Computed values

| Compound | Space group | System | Theory | Remark | Result |
|---|---|---|---|---|---|
| Pd2CoNiGe2 | P-6m2 | on the lattice of Pd2PtNiGe2 | DFT (PBEsol) | - | average nearest-neighbor distance 2.530 Å; mean Co-site bond distance (CN = 3) 2.403 Å |
| yttrium indium gallium oxide Y2InGaO6 | P-6m2 | same cell size and shape as Sc2InGaO6 | DFT (PBEsol) | - | average nearest-neighbor distance 2.002 Å; mean Y-site bond distance (CN = 6) 2.205 Å |
| scandium tantalum oxide ScTaO4 | P-4m2 | same cell size and shape as LuTaO4 | DFT (PBE) | - | average nearest-neighbor distance 2.035 Å; mean Sc-site bond distance (CN = 4) 2.078 Å |
| IrCuAl | Fmmm | on the lattice of CoCuAl | DFT (PBEsol) | - | average nearest-neighbor distance 2.382 Å; average first-shell bond length around the Ir site 2.451 Å |
| copper iodide CuI | - | two-dimensional (2D) nanosheet, uniaxial ΔL/L_0 = -1.5% along the in-plane direction orthogonal to a shortest lattice vector | DFT (PBE) | - | average nearest-neighbor distance 2.676 Å; vertical height h between the lowest and highest atoms 3.456 Å; shortest bond length from I to its first coordination sphere 2.676 Å; longest I bond length in the first coordination shell 2.679 Å |
| CaMnBi2 intermetallic | P4/nmm | -3% biaxial strain in (110), no Poisson relaxation | DFT (PBEsol) | - | average nearest-neighbor distance 2.935 Å; shortest bond length from Mn to its first coordination sphere 2.748 Å; longest Mn bond length in the first coordination shell 2.748 Å |
| tantalum molybdenum sulfide TaMoS4 | P-6m2 | applied [1-100]–[11-20] shear of +2.25% | PBE+D3(BJ) | - | average nearest-neighbor distance 2.424 Å; shortest bond length from Mo to its first coordination sphere 2.406 Å; longest Mo bond length in the first coordination shell 2.424 Å |
| WNbS2Se2 | - | two-dimensional (2D) nanosheet, biaxial strain ε_∥ = -1.6% | DFT (PBE) | - | average nearest-neighbor distance 2.465 Å; vertical height h between the lowest and highest atoms 3.302 Å; shortest bond length from Se to its first coordination sphere 2.549 Å; longest Se bond length in the first coordination shell 2.600 Å |
| AuPO2 | R-3m | - | DFT (PBEsol) | - | average nearest-neighbor distance 2.073 Å; lattice constant a 3.070 Å; c-axis length 18.90 Å; mean P-site bond distance (CN = 6) 2.073 Å |
| magnesium zinc oxide MgZnO2 | R-3m | [1-100] axis strained by -2.4%, remaining dimensions unchanged | DFT (PBEsol) | - | average nearest-neighbor distance 2.078 Å; shortest bond length from O to its first coordination sphere 2.069 Å; longest O bond length in the first coordination shell 2.136 Å |
| PbS | Fm-3m | on the lattice of PbSe | DFT (PBEsol) | - | average nearest-neighbor distance 3.052 Å; mean S-site bond distance (CN = 6) 3.052 Å |
| titanium vanadium tungsten carbide Ti3VWC5 | R3m | applied [0001]–[1-100] shear of +1.5% | DFT (PBE) | - | average nearest-neighbor distance 2.128 Å; shortest bond length from C to its first coordination sphere 2.095 Å; longest C bond length in the first coordination shell 2.183 Å |
| lanthanum phosphide LaP5 | P21/m | +1.5% biaxial strain in (001), no Poisson relaxation | DFT (PBEsol) | doubtful: this method may have relaxed the cell to another structure than the given one | average nearest-neighbor distance 2.319 Å; shortest bond length from La to its first coordination sphere 2.890 Å; longest La bond length in the first coordination shell 3.321 Å |
| ZrGeO4 | I41/a | +2.4% biaxial strain in the (110) plane, other dimensions held | DFT (PBEsol) | - | average nearest-neighbor distance 1.855 Å; shortest bond length from O to its first coordination sphere 1.796 Å; longest O bond length in the first coordination shell 1.803 Å |
| indium gallium oxide InGaO2 | - | two-dimensional (2D) nanosheet | DFT (PBEsol) | - | average nearest-neighbor distance 2.026 Å; vertical height h between the lowest and highest atoms 4.223 Å; lattice constant a 3.227 Å; mean O-site bond distance (CN = 3) 2.026 Å |
| cobalt nickel silicide CoNi4Si10 | C2/m | [010] axis strained by +3%, remaining dimensions unchanged | DFT (PBE) | - | average nearest-neighbor distance 2.344 Å; shortest bond length from Si to its first coordination sphere 2.325 Å; longest Si bond length in the first coordination shell 2.750 Å |